Ti5Tl3 in Cmmm, no. 65 | PET-OMat-S (machine-learned potential) | ΔE_f: 0.09 eV atom⁻¹
InGaSeTe in P3m1, no. 156, neutral Se vacancy (V_Se) (site 1 of 3), 36-atom simulation cell, with respect to the elemental phases | HSE06+D3(BJ) (remark: doubtful: it includes the strain energy of another functional's geometry) | ΔE_f: 2.95 eV
RuAgO4 in I41/a | PBEsol | ΔE_f: -0.60 eV atom⁻¹
Pd4P in I41/a, no. 88, (110) surface plane, 5.4 Å slab | PBEsol | surface energy σ: 1.54 J m-2
Sc3Te4 in C2/m, no. 12 | HSE12 | density of states N(E) averaged over approximately E_F ± 0.2 eV: 0.348 states/eV per atom
CmAs in Fm-3m, (001) surface, 11.6 Å film | PBEsol | surface energy σ: 0.78 J m-2
B1 calcium polonide | r2SCAN | bulk modulus B_0: 36 GPa
Y3Ni2Zn in P4/mmm, no. 123, (101) surface plane, 9.7 Å slab | r2SCAN | workfunction: 3.48 eV
MnV2S6 in C2/m, no. 12, isolated sheet, layer count 1 | PET-OMat-S (machine-learned potential) (remark: doubtful: it includes the strain energy of another functional's geometry) | ΔE_f: -0.75 eV atom⁻¹
GaAl2B2N5 in Imm2, no. 44, (010) surface plane, 14.3 Å slab | GW (G₀W₀@r²SCAN) | theoretical lowest direct bandgap: 3.533 eV
VWCr2 in P4/mmm, no. 123 | r²SCAN-L | density of states N(E) averaged over approximately E_F ± 0.4 eV: 0.641 states/eV per atom
Fe8S4TeSe3 in I4mm, no. 107 | rev-vdW-DF2 | cell volume per atom: 17.5 Å³ per atom